DFT results

Task: estimate the PET-OMAD-S (machine-learned potential) result for SnGe2Te3 [Cm, no. 8].
Answer: formation energy -0.15 eV/atom

Task: estimate the LAK result for tantalum carbide (Ta2C3) [Pnma, no. 62] (remark: doubtful: it includes the strain energy of another functional's geometry).
Answer: formation energy -0.17 eV/atom

Task: estimate the DFT-PBE result for HfSiC2 [P-4m2, no. 115].
Answer: formation energy -0.02 eV/atom

Q: What does PW91 give for rubidium potassium platinum iodide (RbKPtI6) [F-43m, no. 216]?
A: The formation energy is -0.92 eV/atom.

Q: What does LAK give for intermetallic RuRh [Cmmm, no. 65] (remark: doubtful: it includes the strain energy of another functional's geometry)?
A: The formation energy is 0.43 eV/atom.

Task: estimate the PBE+D3(BJ) result for GeC7 [P-43m, no. 215].
Answer: formation energy 0.68 eV/atom

Q: What does DFT-PBE give for GeSiO4 [F-43m, no. 216]?
A: The formation energy is -2.14 eV/atom.

Task: estimate the AM05 result for Mg2GeZnO4 [P4mm, no. 99] (remark: doubtful: it includes the strain energy of another functional's geometry).
Answer: formation energy -1.85 eV/atom

Q: What does SevenNet-l3i5 (machine-learned potential) give for MgZnGe2O6 [R3]?
A: The formation energy is -1.84 eV/atom.

Task: estimate the DFT-PBEsol result for Ga4PAs2Sb [P1, no. 1] (P1 configuration, 80% heteroatomic pairs).
Answer: formation energy -0.26 eV/atom

Q: What does optB88-vdW give for Ga3B3N4Sb2 [P3m1, no. 156] (remark: doubtful: it includes the strain energy of another functional's geometry)?
A: The formation energy is 0.25 eV/atom.

Task: estimate the PBEsol+D3 result for Cu2AsBr [P3m1, no. 156] (remark: doubtful: it includes the strain energy of another functional's geometry).
Answer: formation energy -0.01 eV/atom

Task: estimate the DFT (LDA) result for CdSiN2 [P-6m2, no. 187].
Answer: formation energy 0.58 eV/atom

Q: What does DFT-r2SCAN give for Ge4S2SeTe [I-4m2, no. 119]?
A: The formation energy is -0.05 eV/atom.

Q: What does DFT-PBEsol give for gallium aluminum nitride (Ga4Al3N7) [R3m, no. 160]?
A: The formation energy is -0.99 eV/atom.

Q: What does PBE+D3(BJ) give for Li2Ga2SSe3 [P3m1, no. 156]?
A: The formation energy is -0.59 eV/atom.

Task: estimate the DFT-PBE result for titanium zirconium silicide (Ti3ZrSi4) [Pmmm, no. 47].
Answer: formation energy -0.51 eV/atom

Q: What does DFT-r2SCAN give for lanthanum nickel mercury silicide (LaNiHgSi) [Cmmm, no. 65]?
A: The formation energy is -0.55 eV/atom.

Task: estimate the rSCAN result for hafnium tantalum carbide (HfTa2C3) [Cmmm, no. 65] (remark: doubtful: it includes the strain energy of another functional's geometry).
Answer: formation energy -0.91 eV/atom

Q: What does DFT-PBE give for Mn6AlGaC2 [Fm-3m] (spins ferromagnetic)?
A: The formation energy is -0.17 eV/atom.

Task: estimate the DFT-r2SCAN result for lead scandium niobium oxide (Pb2ScNbO6) [P4/mmm, no. 123] (remark: doubtful: it includes the strain energy of another functional's geometry).
Answer: formation energy -2.51 eV/atom

Task: estimate the PET-OMAD-S (machine-learned potential) result for GeSi3C4 [Pmm2, no. 25] (remark: doubtful: it includes the strain energy of another functional's geometry).
Answer: formation energy 0.40 eV/atom

Q: What does PBE+U give for rubidium iron manganese oxide (Rb5Fe2MnO6) [I-42d, no. 122]?
A: The formation energy is -1.55 eV/atom.

Task: estimate the SCAN result for Hf2SnGeO8 [Cmmm, no. 65] (remark: doubtful: it includes the strain energy of another functional's geometry).
Answer: formation energy -2.84 eV/atom